First-principles data

According to HSE, GaTi2VO8 (Cmcm) has a computed VBM–CBM gap of 2.9 eV.

At the r²SCAN level, Fe2YGe2 (I4/mmm) shows a volume of 17 Å³/atom.

According to r2SCAN+rVV10, In8Pt3 (Pm-3m) has a volume of 23 Å³/atom.

At the r²SCAN level, Si: the Si(001) surface with 1 B, 1 Cl and 4 H added, structure 96839f shows a ΔE vs. initial structure of -4.76 eV.

At the VASP (PBE, one k-point) level, 4 micron thick silicon with a doping level of 6E14/cm³ and containing Te-Ga centers shows a first defect level relative to the VBM of 0.836 eV, a conduction band edge minus last level energy of 0.318 eV and a log10 of the dark current per unit area of -19.4 A/cm².

According to our DFT code (r2SCAN), AlSb with 45% AlAs, doped with 10^17.4 cm⁻³ Be, grown at 900 °C with anion share 0.25 has a log₁₀ of the valence-band hole concentration in cm⁻³ of 17.34, a decimal logarithm of the solubility in atoms per cubic centimetre of 19.35 and a supersaturation of the dopant of -0.730 eV.

According to our DFT code (PBEsol), single-layer WS2 after addition of 1 Au, 1 P and 1 W and removal of 2 S (structure 519003) has a ΔE vs. initial structure of -6.80 eV.

According to r2SCAN+rVV10, Sc2PoO2 (I4/mmm) has a volume of 17 Å³/atom.

At the r²SCAN level, tungsten aluminium boride MAB phase (150) shows a surface energy γ of 2.2 J/m².

According to GGA-PBE, Ru4BaB4 (110) (P4_2/n) has a surface energy γ of 1.4 J/m².

At the r²SCAN level, OsUB4 (Cmmm) shows a magnetization M of 0.0 Bohr magnetons per atom.

At the HSE level, NaAs4O6Br (P6/mmm) shows a computed minimum direct energy gap of 4.47 eV.

In experiments on ThSiO4 (I41/amd), the density is 6.668 g/cm³ (thorite (zircon type), 298 K, X-ray diffraction). At the r²SCAN level, thorite (thorium(IV) silicate) shows a ρ of 6.65 g cm⁻³, a decomposition energy (negative if stable) of -19 meV atom⁻¹ and a cohesion energy of 7.29 eV/atom.

At the GGA-PBE level, Sc6BaSb4 (I4/mmm) shows a max. atomic moment of 0.39 Bohr magnetons, a volume magnetization μ0M of 0.00 T, a magnitude of the spin polarisation P at the Fermi energy of 0.0 % and an energy gain of the FM state over the most stable alternative spin configuration of -1.6 meV per magnetic atom.

According to HSE, NbUO5F (P-1) has a computed minimum direct energy gap of 3.78 eV.

At the VASP (PBEsol, Makov-Payne) level, AlGaN of 88% aluminum composition grown at 1300 °C and Δμ(N) = −1 eV with 10^17.5 silicon atoms per cm³ shows a base-10 logarithm of the conduction-band electron density in cm⁻³ of 17.28, a log10 fixed negative charge concentration (cm⁻³) of 16.7 and a supersaturation of the n-type dopant of -0.960 eV.

At the DFT code (PBEsol) level, GaN: GaN with 1 In, 2 N and 1 Si added, and 2 Ga removed, in charge state +1, structure 496e34 shows a ΔE vs. initial structure of -0.29 eV.

At the HSE06 with charged-cell correction level, Al-doped 4H-SiC (10^18.3 cm⁻³) grown at 1700 °C with an anion share of 1 shows a thermal ionisation energy of the acceptor of 0.213 eV.

At the G0W0@r2SCAN level, Ac4As4O13 (P1) (start: r²SCAN) shows a G0W0-corrected r2SCAN minimum direct band gap of 6.01 eV and a minimum direct gap minus fundamental gap from G0W0 on top of r2SCAN of 0.00 eV.

At the r²SCAN level, IrMgLi2 (Fm-3m) shows a ρ of 6.94 g cm⁻³, a cohesion energy of 3.07 eV/atom and a N(EF) of 0.38 per eV per atom.

According to r²SCAN, a H_i center in lutetium orthoaluminate (Pnma) has an Eb of one added H atom of -3.56 eV, an excess volume of the cell with one added H atom over the pristine cell of 3.2 Å3 and a change in total magnetization of the cell upon insertion of one H atom of 1 Bohr magnetons.

At the r²SCAN level, PtLa2CaGe2 (Cmcm) shows a volume of 26 Å³/atom.

At the r²SCAN level, rock-salt nickel monohydride (311) (no spin) shows a WF of 4.8 eV.

According to HSE06+D3, BiLiRb2 (P6_3/mmc) has a volume of 36 Å³/atom.

According to GGA-PBEsol, a 1.15-µm-thick AlIn3P4 layer doped at 1 × 10¹⁵ cm⁻³ has a ΔEf relative to the binaries of 7.5 meV atom⁻¹.

According to HSE, LuBi2O4Cl (P4/mmm) has a computed minimum direct energy gap of 2.77 eV.

At the r²SCAN level, TlCuO (I-4m2) shows a r2SCAN electronic dielectric constant of 9.22.

At the r²SCAN level, Nb2MoB6 (P6/mmm) (remark: the magnetic order is undecided) shows an energy gain of the FM state over the most stable alternative spin configuration of -2 meV per magnetic atom.

According to a learned potential, on a structure that the potential relaxed and DFT didn't, Al7Cu16La6 (Fm-3m) has a volume after relaxation with a machine-learning interatomic potential instead of DFT of 17.48 Å³/atom, a ΔEf with both energy and relaxation from an ML potential instead of DFT of -0.276 eV/atom and a MLP-predicted formation energy with respect to competing phases for a structure relaxed by the MLP only, without DFT of 57 meV atom⁻¹.

According to r²SCAN, LuZrOs2 (Fm-3m) has a ρ of 15.07 g cm⁻³, a cohesion energy of 7.01 eV/atom and a N(EF) of 0.476 per eV per atom.

At the r²SCAN level, CaAuSn (F-43m) shows an E_f of -0.7 eV/atom.

At the r²SCAN level, IrSmSi (Pnma) shows a volume of 18 Å³/atom.